Simulation summary

r2SCAN ΔSCF on r2SCAN+rVV10 geometries run on α-cristobalite SiO2(101) with 4.9 Q³ silanols/nm², C atom (in C7H15N2, which has no bond to the surface; bonded to H and 2 C) of reacted N,N'-dimethyl-2,4-pentanediimine (enamine) (turned into C7H15N2 (with H from the slab, with no bond to the surface)), adsorption density 0.61 nm⁻² (remark: not checked against measurements; other products may be lower) finished: core-level C 1s binding-energy shift (relative to C bonded to H and 2 C in gaseous Hnacnac) = 1.19 eV, initial-state part of the C 1s shift (relative to C bonded to H and 2 C in gaseous Hnacnac) = 1.79 eV, final-state (screening) part of the C 1s shift (relative to C bonded to H and 2 C in gaseous Hnacnac) = -0.60 eV
r2SCAN run on amorphous form of InGaZnO4, Zn atom (bonded to 4 O; 2.62 Å from the defect) at interstitial H (charge +1; as a hydroxyl; nearest metals Ga at 2.5 Å, Zn at 2.6 Å, Zn at 2.7 Å, In at 2.7 Å and Zn at 3.1 Å) (remark: such values missed their lab check; a learned potential made the glass) finished: QCC C_Q for Zn-67 = 29.9 MHz, electric-field-gradient (EFG) asymmetry η = 0.72
r2SCAN+rVV10 run on Zr-substituted perovskite SrTiO3 (1 Zr on Ti sites per 4 formula units), (001) epilayer with -1% biaxial strain, sp. gr. P1 (remark: not checked against measurements; for one orientation of the dopants) finished: fractional contribution of oxygen to the valence band edge = 0.98, relative contribution of Ti orbitals to the CB edge = 0.96
HSE06 + Boltzmann transport with a constant relaxation time run on LuAgSn (P6_3mc, hexagonal), crystal structure from r2SCAN (remark: the same calculation in r2SCAN missed its lab check on Hall coefficients for a constant mean free path; the mean Hall coefficient's sign depends on the scattering that is assumed; so anisotropic that a polycrystal's value can lie far from the mean) finished: ordinary Hall effect (OHE) coefficient in a weak a-axis magnetic field at 295 K (negative for electrons) = 18.2 ×10⁻¹⁰ m³/C, low-field ordinary Hall coefficient RH at 295 K for B ∥ c = 29.1 ×10⁻¹⁰ m³/C, orientationally averaged weak-field ordinary Hall coefficient at 295 K = 21.9 ×10⁻¹⁰ m³/C